Simulation summary

Within DFT (r2SCAN), a (11-20)-oriented surface of trigonal GaBP2 in P3m1, no. 156 (3.5 Å thick layer) is found to have an electron affinity of 4.07 eV.
Within mTASK, a (001)-oriented surface of orthorhombic ordered Sn0.5Ge0.5O2 in Pmmm, no. 47 (9.8 Å thick layer) is found to have an electron affinity of 4.36 eV.
The (100) surface of MgCd4S3Te2 in I-4m2 (8.6 Å film) was studied in r²SCAN+D3(BJ)-ATM, where its electron affinity equals 3.95 eV.
A film with its surfaces parallel to the (100) planes of BaCuSF (ca. 8 Å thick) was studied in DFT-PBEsol, where its electron affinity equals 1.86 eV.
A 2D sheet of orthorhombic ordered SnS1.5Te0.5 in Pmc2_1, no. 26 (1-layer slab) was studied in HSE06+D3(BJ) (remark: doubtful), where its electron affinity equals 5.50 eV.
A (010)-oriented surface of monoclinic In3P2As in Cc, no. 9 (12.6 Å thick layer) was studied in MVS, where its electron affinity equals 3.86 eV.
Within DFT-PBEsol, a (010)-oriented surface of monoclinic CuBiO2 in C2/m, no. 12 (7.2 Å thick layer) is found to have an electron affinity of 3.21 eV.
Within DFT-PBEsol, the (11-20) surface of KTlAu2Te2 in P-3m1 (4.7 Å film) is found to have an electron affinity of 3.57 eV.
A (11-20)-oriented surface of trigonal Li2Nb2Se3S in P3m1, no. 156 (8.6 Å thick layer) was studied in r²SCAN+D3(BJ)-ATM, where its electron affinity equals 4.30 eV.
A (110)-oriented surface of tetragonal BeH2 in I-42d, no. 122 (8.3 Å thick layer) was studied in DFT (r2SCAN), where its electron affinity equals 3.31 eV.
Within DFT (r2SCAN), a (111)-oriented surface of cubic Cs2PoAt6 in Fm-3m, no. 225 (13.8 Å thick layer) is found to have an electron affinity of 4.28 eV.
A (100)-oriented surface of tetragonal ordered Mg0.4Zn0.6S in I-4m2, no. 119 (5.8 Å thick layer) was studied in DFT (LDA), where its electron affinity equals 3.38 eV.
A sheet of MoNCl3 in P-1 (1 layer) was studied in r²SCAN+rVV10, where its electron affinity equals 6.04 eV.
Within DFT (LDA), a 2D sheet of ScPS4 is found to have an electron affinity of 4.85 eV.
A (010)-oriented surface of orthorhombic BaPdCl4 in Pbcn, no. 60 (6.2 Å thick layer) was studied in hybrid DFT (HSE06), where its electron affinity equals 3.85 eV.
A (11-20)-oriented surface of rhombohedral CsLiTlBi in R3m, no. 160 (9.8 Å thick layer) was studied in DFT (LDA), where its electron affinity equals 2.92 eV.